First-principles data

With DFT-r2SCAN, we obtain for amorphous Mo47N33W20 (remark: a learned potential made the glass) an isochoric specific heat capacity from harmonic phonons at 500 K of 0.267 J/g·K and an isochoric specific heat capacity from harmonic phonons at 600 K of 0.273 J/g·K. Calculations on amorphous Ge0.89Ti0.11O2 with r2SCAN+rVV10 (remark: a learned potential made the glass) yield an isochoric specific heat capacity from harmonic phonons at 100 K of 0.227 J/g·K, an isochoric specific heat capacity from harmonic phonons at 150 K of 0.326 J/g·K, an isochoric specific heat capacity from harmonic phonons at 200 K of 0.403 J/g·K, an isochoric specific heat capacity from harmonic phonons at 250 K of 0.466 J/g·K, an isochoric specific heat capacity from harmonic phonons at 300 K of 0.515 J/g·K and an isochoric specific heat capacity from harmonic phonons at 400 K of 0.585 J/g·K. With DFT-r2SCAN, we obtain for amorphous Mo59Nb25Ti16 (remark: a learned potential made the glass; some cells are partly ordered) an isochoric specific heat capacity from harmonic phonons at 500 K of 0.279 J/g·K and an isochoric specific heat capacity from harmonic phonons at 600 K of 0.281 J/g·K. With r2SCAN+rVV10, we obtain for amorphous Ti0.84Pb0.08W0.08O2 (remark: a learned potential made the glass) an isochoric specific heat capacity from harmonic phonons at 500 K of 0.637 J/g·K and an isochoric specific heat capacity from harmonic phonons at 600 K of 0.661 J/g·K. Calculations on amorphous Hf78Zr22 oxide with r2SCAN+rVV10 (remark: a learned potential made the glass) yield an isochoric specific heat capacity from harmonic phonons at 500 K of 0.349 J/g·K and an isochoric specific heat capacity from harmonic phonons at 600 K of 0.361 J/g·K. With r2SCAN+rVV10, we obtain for amorphous Ti0.57Te0.43O2 (remark: a learned potential made the glass) an isochoric specific heat capacity from harmonic phonons at 100 K of 0.205 J/g·K, an isochoric specific heat capacity from harmonic phonons at 150 K of 0.307 J/g·K, an isochoric specific heat capacity from harmonic phonons at 200 K of 0.387 J/g·K, an isochoric specific heat capacity from harmonic phonons at 250 K of 0.447 J/g·K, an isochoric specific heat capacity from harmonic phonons at 300 K of 0.492 J/g·K and an isochoric specific heat capacity from harmonic phonons at 400 K of 0.549 J/g·K. With r2SCAN+rVV10, we obtain for amorphous Si0.76Ba0.17B0.07O1.795 (remark: a learned potential made the glass) an isochoric specific heat capacity from harmonic phonons at 100 K of 0.239 J/g·K, an isochoric specific heat capacity from harmonic phonons at 150 K of 0.351 J/g·K, an isochoric specific heat capacity from harmonic phonons at 200 K of 0.442 J/g·K, an isochoric specific heat capacity from harmonic phonons at 250 K of 0.519 J/g·K, an isochoric specific heat capacity from harmonic phonons at 300 K of 0.583 J/g·K and an isochoric specific heat capacity from harmonic phonons at 400 K of 0.681 J/g·K. With r2SCAN+rVV10, we obtain for amorphous Ge33Te39Se28 (remark: a learned potential made the glass) an isochoric specific heat capacity from harmonic phonons at 100 K of 0.193 J/g·K, an isochoric specific heat capacity from harmonic phonons at 150 K of 0.223 J/g·K, an isochoric specific heat capacity from harmonic phonons at 200 K of 0.238 J/g·K, an isochoric specific heat capacity from harmonic phonons at 250 K of 0.245 J/g·K, an isochoric specific heat capacity from harmonic phonons at 300 K of 0.250 J/g·K and an isochoric specific heat capacity from harmonic phonons at 400 K of 0.254 J/g·K. Calculations on amorphous B35Fe56Ga9 with DFT-r2SCAN (remark: a learned potential made the glass) yield an isochoric specific heat capacity from harmonic phonons at 500 K of 0.554 J/g·K and an isochoric specific heat capacity from harmonic phonons at 600 K of 0.568 J/g·K. Calculations on amorphous SiOxNy (N/(N+O) = 0.23) with r2SCAN+rVV10 (remark: a learned potential made the glass; the cells have voids) yield an isochoric specific heat capacity from harmonic phonons at 500 K of 0.966 J/g·K and an isochoric specific heat capacity from harmonic phonons at 600 K of 1.03 J/g·K. With r2SCAN+rVV10, we obtain for amorphous Hf0.77Ta0.17Al0.06O2.055 (remark: a learned potential made the glass) an isochoric specific heat capacity from harmonic phonons at 100 K of 0.117 J/g·K, an isochoric specific heat capacity from harmonic phonons at 150 K of 0.174 J/g·K, an isochoric specific heat capacity from harmonic phonons at 200 K of 0.220 J/g·K, an isochoric specific heat capacity from harmonic phonons at 250 K of 0.255 J/g·K, an isochoric specific heat capacity from harmonic phonons at 300 K of 0.280 J/g·K and an isochoric specific heat capacity from harmonic phonons at 400 K of 0.314 J/g·K. Calculations on amorphous La0.64Ti0.36O1.68 with r2SCAN+rVV10 (remark: a learned potential made the glass) yield an isochoric specific heat capacity from harmonic phonons at 500 K of 0.459 J/g·K and an isochoric specific heat capacity from harmonic phonons at 600 K of 0.471 J/g·K. Calculations on amorphous Zn0.49Ga0.25Zr0.2In0.06O1.355 with r2SCAN+rVV10 (remark: a learned potential made the glass) yield an isochoric specific heat capacity from harmonic phonons at 500 K of 0.551 J/g·K and an isochoric specific heat capacity from harmonic phonons at 600 K of 0.568 J/g·K. With r2SCAN+rVV10, we obtain for amorphous Ti0.85Pb0.15O1.85 (remark: a learned potential made the glass) an isochoric specific heat capacity from harmonic phonons at 500 K of 0.621 J/g·K and an isochoric specific heat capacity from harmonic phonons at 600 K of 0.643 J/g·K. Calculations on amorphous Ti0.85Ba0.1Zr0.05O1.9 with r2SCAN+rVV10 (remark: a learned potential made the glass) yield an isochoric specific heat capacity from harmonic phonons at 500 K of 0.714 J/g·K and an isochoric specific heat capacity from harmonic phonons at 600 K of 0.740 J/g·K. With r2SCAN+rVV10, we obtain for amorphous C-Si (10 at.% Si, balance C, ρ = 3.299 g/cm³) (remark: a learned potential made the glass; the glass is under strong stress) an isochoric specific heat capacity from harmonic phonons at 500 K of 1.13 J/g·K and an isochoric specific heat capacity from harmonic phonons at 600 K of 1.29 J/g·K.